Simulation summary

* DyAl3Cl12 (P3112): r2SCAN+rVV10 electron mass (along c) 28 m_e
* SrMoB2O6 (R-3): r2SCAN+U electron mass (in the ab plane) 2.2 m_e, electron mass (along c) 6.8 m_e
* Sn2MgSe4 (C2): r2SCAN+rVV10 electron mass (at 4° from c) 0.58 m_e, electron mass (at 4° from the normal to the bc plane) 1.2 m_e, electron mass (along b) 1.4 m_e
* FeBiO3 (Pm): r2SCAN+U electron mass (along b) 0.38 m_e, electron mass (at 5° from the normal to the bc plane) 0.40 m_e, electron mass (at 5° from c) 0.46 m_e